Q: What does detailed balance with unit sticking on optB88-vdW//rev-vdW-DF2 give for AlH2(MeCp) adsorbed on Al/Sc-terminated Al3Sc(111) (remark: the same calculation in rev-vdW-DF2 missed its lab check on binding energies; some starts fell apart, so it may be short-lived)?
A: The log10 of the desorption rate constant in s⁻¹ at 200 °C is -0.5, the log10 of the desorption rate constant in s⁻¹ at 300 °C is 2.7 and the log10 of the desorption rate constant in s⁻¹ at 400 °C is 4.9.

Task: estimate the detailed balance with unit sticking on rev-vdW-DF2 result for cyclo[CH2CH2CH2CH2CH2CH2CHCH](ads) on Cu(111) (remark: this method missed its lab check on binding energies).
Answer: log10 of the desorption rate constant in s⁻¹ at 200 °C 9.1, log10 of the desorption rate constant in s⁻¹ at 300 °C 10.5 and log10 of the desorption rate constant in s⁻¹ at 400 °C 11.4

Q: What does detailed balance with unit sticking on optB88-vdW//rev-vdW-DF2 give for SiF2I2 adsorbed on Ni/Si-terminated NiSi(111) (remark: the same calculation in rev-vdW-DF2 missed its lab check on binding energies)?
A: The log10 of the desorption rate constant in s⁻¹ at 200 °C is 10.6, the log10 of the desorption rate constant in s⁻¹ at 300 °C is 11.6 and the log10 of the desorption rate constant in s⁻¹ at 400 °C is 12.3.

Q: What does detailed balance with unit sticking on optB88-vdW//rev-vdW-DF2 give for Ir(111) with adsorbed AlH3(N(CH3)3) (remark: the same calculation in rev-vdW-DF2 missed its lab check on binding energies)?
A: The log10 of the desorption rate constant in s⁻¹ at 200 °C is -27.2, the log10 of the desorption rate constant in s⁻¹ at 300 °C is -19.5 and the log10 of the desorption rate constant in s⁻¹ at 400 °C is -14.1.

Task: estimate the detailed balance with unit sticking on RPBE//rev-vdW-DF2 result for CH3NH2 adsorbed on Ru(0001) (remark: the same calculation in rev-vdW-DF2 missed its lab check on binding energies).
Answer: log10 of the desorption rate constant in s⁻¹ at 200 °C 10.8, log10 of the desorption rate constant in s⁻¹ at 300 °C 11.7 and log10 of the desorption rate constant in s⁻¹ at 400 °C 12.4

Task: estimate the detailed balance with unit sticking on r2SCAN+rVV10//rev-vdW-DF2 result for HCHO on Mo(110) (remark: the same calculation in rev-vdW-DF2 missed its lab check on binding energies).
Answer: log10 of the desorption rate constant in s⁻¹ at 200 °C -10.8, log10 of the desorption rate constant in s⁻¹ at 300 °C -5.9 and log10 of the desorption rate constant in s⁻¹ at 400 °C -2.5

Q: What does detailed balance with unit sticking on rev-vdW-DF2 give for Al(CH3)F2 adsorbed on Al-terminated RuAl(100) (remark: this method missed its lab check on binding energies)?
A: The log10 of the desorption rate constant in s⁻¹ at 200 °C is -7.1, the log10 of the desorption rate constant in s⁻¹ at 300 °C is -2.8 and the log10 of the desorption rate constant in s⁻¹ at 400 °C is 0.3.

Task: estimate the detailed balance with unit sticking on r2SCAN+rVV10//rev-vdW-DF2 result for C2H4 adsorbed on the Si-terminated NiSi2(111) surface (remark: the same calculation in rev-vdW-DF2 missed its lab check on binding energies).
Answer: log10 of the desorption rate constant in s⁻¹ at 200 °C 3.6, log10 of the desorption rate constant in s⁻¹ at 300 °C 5.9 and log10 of the desorption rate constant in s⁻¹ at 400 °C 7.4

Task: estimate the detailed balance with unit sticking on optB88-vdW//rev-vdW-DF2 result for Si2H6 adsorbed on the Si-terminated (10-11) surface of hexagonal MoSi2 (remark: the same calculation in rev-vdW-DF2 missed its lab check on binding energies).
Answer: log10 of the desorption rate constant in s⁻¹ at 200 °C 10.4, log10 of the desorption rate constant in s⁻¹ at 300 °C 11.1 and log10 of the desorption rate constant in s⁻¹ at 400 °C 11.5

Q: What does detailed balance with unit sticking on RPBE//rev-vdW-DF2 give for Rh(CH2CHCH2)(CO)2 on Rh(111) (remark: the same calculation in rev-vdW-DF2 missed its lab check on binding energies)?
A: The log10 of the desorption rate constant in s⁻¹ at 200 °C is 1.7, the log10 of the desorption rate constant in s⁻¹ at 300 °C is 4.6 and the log10 of the desorption rate constant in s⁻¹ at 400 °C is 6.6.

Q: What does detailed balance with unit sticking on r2SCAN+rVV10//rev-vdW-DF2 give for N(CH3)3 adsorbed on W(110) (remark: the same calculation in rev-vdW-DF2 missed its lab check on binding energies)?
A: The log10 of the desorption rate constant in s⁻¹ at 200 °C is 2.5, the log10 of the desorption rate constant in s⁻¹ at 300 °C is 5.0 and the log10 of the desorption rate constant in s⁻¹ at 400 °C is 6.7.

Q: What does detailed balance with unit sticking on optB88-vdW//rev-vdW-DF2 give for TaI3 adsorbed on N-terminated ε-TaN(10-11) (remark: the same calculation in rev-vdW-DF2 missed its lab check on binding energies; some starts fell apart, so it may be short-lived)?
A: The log10 of the desorption rate constant in s⁻¹ at 200 °C is -51.1, the log10 of the desorption rate constant in s⁻¹ at 300 °C is -38.9 and the log10 of the desorption rate constant in s⁻¹ at 400 °C is -30.3.

Q: What does detailed balance with unit sticking on r2SCAN+rVV10//rev-vdW-DF2 give for cyclo[CH2CH2CH2CH2CHCH] adsorbed on Si-terminated C49-TiSi2(021) (axes a < c < b) (remark: the same calculation in rev-vdW-DF2 missed its lab check on binding energies)?
A: The log10 of the desorption rate constant in s⁻¹ at 200 °C is 3.9, the log10 of the desorption rate constant in s⁻¹ at 300 °C is 6.3 and the log10 of the desorption rate constant in s⁻¹ at 400 °C is 8.0.

Task: estimate the detailed balance with unit sticking on rev-vdW-DF2 result for CH3 adsorbed on the Si-terminated CoSi2(111) surface (remark: this method missed its lab check on binding energies).
Answer: log10 of the desorption rate constant in s⁻¹ at 200 °C -7.4, log10 of the desorption rate constant in s⁻¹ at 300 °C -3.3 and log10 of the desorption rate constant in s⁻¹ at 400 °C -0.4

Task: estimate the detailed balance with unit sticking on optB88-vdW//rev-vdW-DF2 result for Al(CH3CH(CH2)CH3)2F adsorbed on Al/Rh-terminated RhAl(110) (remark: the same calculation in rev-vdW-DF2 missed its lab check on binding energies).
Answer: log10 of the desorption rate constant in s⁻¹ at 200 °C -4.5, log10 of the desorption rate constant in s⁻¹ at 300 °C -0.3 and log10 of the desorption rate constant in s⁻¹ at 400 °C 2.6

Task: estimate the detailed balance with unit sticking on r2SCAN+rVV10//rev-vdW-DF2 result for cyclo[CH2CH2CH2CH2CH2CH2] adsorbed on Ni(111) (remark: the same calculation in rev-vdW-DF2 missed its lab check on binding energies).
Answer: log10 of the desorption rate constant in s⁻¹ at 200 °C 7.7, log10 of the desorption rate constant in s⁻¹ at 300 °C 9.0 and log10 of the desorption rate constant in s⁻¹ at 400 °C 9.8

Q: What does detailed balance with unit sticking on optB88-vdW//rev-vdW-DF2 give for Al(CH3CH(CH2)CH3)3 adsorbed on Al-terminated Al3Ti(110) (remark: the same calculation in rev-vdW-DF2 missed its lab check on binding energies)?
A: The log10 of the desorption rate constant in s⁻¹ at 200 °C is 7.0, the log10 of the desorption rate constant in s⁻¹ at 300 °C is 9.1 and the log10 of the desorption rate constant in s⁻¹ at 400 °C is 10.5.

Task: estimate the detailed balance with unit sticking on rev-vdW-DF2 result for Mo/N-terminated β-Mo2N(001) with adsorbed C2H6 (remark: this method missed its lab check on binding energies).
Answer: log10 of the desorption rate constant in s⁻¹ at 200 °C 11.5, log10 of the desorption rate constant in s⁻¹ at 300 °C 12.0 and log10 of the desorption rate constant in s⁻¹ at 400 °C 12.3

Task: estimate the detailed balance with unit sticking on RPBE//rev-vdW-DF2 result for CH3 adsorbate on PtSi(011) with Si termination, indexed with axes b < a < c (remark: the same calculation in rev-vdW-DF2 missed its lab check on binding energies).
Answer: log10 of the desorption rate constant in s⁻¹ at 200 °C -10.7, log10 of the desorption rate constant in s⁻¹ at 300 °C -6.0 and log10 of the desorption rate constant in s⁻¹ at 400 °C -2.8

Q: What does detailed balance with unit sticking on r2SCAN+rVV10//rev-vdW-DF2 give for N2 on the Al-terminated (001) surface of θ-phase CuAl2 (remark: the same calculation in rev-vdW-DF2 missed its lab check on binding energies; the surface itself rearranges)?
A: The log10 of the desorption rate constant in s⁻¹ at 200 °C is 12.9, the log10 of the desorption rate constant in s⁻¹ at 300 °C is 13.5 and the log10 of the desorption rate constant in s⁻¹ at 400 °C is 14.0.

Q: What does detailed balance with unit sticking on r2SCAN+rVV10//rev-vdW-DF2 give for SiCl3N(C(CH3)(NCH3))(CH3) adsorbed on Co/Si-terminated CoSi(100) (remark: the same calculation in rev-vdW-DF2 missed its lab check on binding energies; a lower, chelated state may have been missed; the slab's lower magnetic state isn't used)?
A: The log10 of the desorption rate constant in s⁻¹ at 200 °C is 4.2, the log10 of the desorption rate constant in s⁻¹ at 300 °C is 6.8 and the log10 of the desorption rate constant in s⁻¹ at 400 °C is 8.7.

Task: estimate the detailed balance with unit sticking on optB88-vdW//rev-vdW-DF2 result for SiClI3/δ-Ni2Si(100) (Ni-terminated, axes b < a < c) (remark: the same calculation in rev-vdW-DF2 missed its lab check on binding energies; some starts fell apart, so it may be short-lived).
Answer: log10 of the desorption rate constant in s⁻¹ at 200 °C -2.4, log10 of the desorption rate constant in s⁻¹ at 300 °C 1.0 and log10 of the desorption rate constant in s⁻¹ at 400 °C 3.3

Q: What does detailed balance with unit sticking on r2SCAN+rVV10//rev-vdW-DF2 give for NO(ads) on Si-terminated WSi2(112), tetragonal phase (remark: the same calculation in rev-vdW-DF2 missed its lab check on binding energies; the surface itself rearranges)?
A: The log10 of the desorption rate constant in s⁻¹ at 200 °C is -11.2, the log10 of the desorption rate constant in s⁻¹ at 300 °C is -6.2 and the log10 of the desorption rate constant in s⁻¹ at 400 °C is -2.8.

Q: What does detailed balance with unit sticking on rev-vdW-DF2 give for SiH4* on Si-terminated TiSi(210) (cell axes b < c < a) (remark: this method missed its lab check on binding energies)?
A: The log10 of the desorption rate constant in s⁻¹ at 200 °C is 4.7, the log10 of the desorption rate constant in s⁻¹ at 300 °C is 6.7 and the log10 of the desorption rate constant in s⁻¹ at 400 °C is 8.1.